Computed values

When W solute atom at the Σ9 (221) symmetric tilt grain boundary about the [1-10] axis in body-centred cubic Mo (most open Mo substitutional site, solute coverage 1/0.89 nm⁻²) is calculated with r²SCAN (remark: this method missed its lab check), the segregation energy relative to a substitutional site in bulk Mo (negative = favorable segregation) is 0.14 eV.